First-principles data

Q: What does r2SCAN+rVV10 give for a film of PrMg(110) on In6S7(101)?
A: The minimum interfacial distance is 2.55 Å and the interface dipole is -1.08 eV.

Q: What does r2SCAN+rVV10 give for a film of Ti2AlC(0001) on ZnO(10-10)?
A: The minimum interfacial distance is 2.04 Å and the interface dipole is 0.22 eV.